DFT results

When the ordered NiGe0.75Si0.25(100) surface in P2_1/m (half a plane of Ni termination above Ni) is calculated with r2SCAN meta-GGA, the isotropic surface stress f (tensile positive) is 2.3 N/m.

When the (010) surface of ZrRh in Cmcm (ending in Zr over Rh) is calculated with r2SCAN meta-GGA, the isotropic surface stress f (tensile positive) is 1.6 N/m.

We ran r2SCAN meta-GGA on the UIrGa5(001) surface in P4/mmm (half a plane of Ir termination above 2 Ga) and found that its isotropic surface stress f (tensile positive) is 0.5 N/m.

We ran r²SCAN+rVV10 on the K4HgAs2(0001) surface in R-3m (K termination above As) and found that its isotropic surface stress f (tensile positive) is 0.3 N/m.

We ran r2SCAN meta-GGA on the (101) surface of Fe2As in P4/nmm (ending in Fe over Fe and As) and found that its isotropic surface stress f (tensile positive) is -2.2 N/m.

We ran r2SCAN meta-GGA on the C15 TmIr2(100) surface (half a plane of Tm termination above 2 Ir) and found that its isotropic surface stress f (tensile positive) is 1.9 N/m.

When the L12 VIr3(111) surface (VIr3 termination above VIr3) is calculated with r2SCAN meta-GGA, the isotropic surface stress f (tensile positive) is 3.1 N/m.

We ran r²SCAN+rVV10 on the Ga2AlSb3(116) surface in I-4m2 (Ga2AlSb3 termination above Ga2AlSb3) and found that its isotropic surface stress f (tensile positive) is 0.5 N/m.

We ran r2SCAN meta-GGA on the NdCuW2O8(-111) surface in P-1 (O termination above O) (remark: 4f levels left out) and found that its isotropic surface stress f (tensile positive) is 1.4 N/m.

We ran r2SCAN meta-GGA on the Sc2Se3(010) surface in C2/c (ScSe2 termination above Sc2Se2) and found that its isotropic surface stress f (tensile positive) is -0.4 N/m.

We ran r2SCAN meta-GGA on the triclinic La2W2O9(100) surface (half a plane of O termination above half a plane of O and O) and found that its isotropic surface stress f (tensile positive) is 1.0 N/m.

When the (111) surface of Heusler Co2ZrSn in Fm-3m (ending in half a plane of Zr over Co) is calculated with r2SCAN meta-GGA, the isotropic surface stress f (tensile positive) is 1.0 N/m.